Compound	Space group	Functional	Result
In2Te3	#109	HSE06 + SOC	undoped Seebeck coefficient with scattering by density of states (900 K) 427 μV/K
GaCr(BO3)2	#148	r2SCAN+U	energy above hull 0.0 meV/atom; density 4.61 g/cm³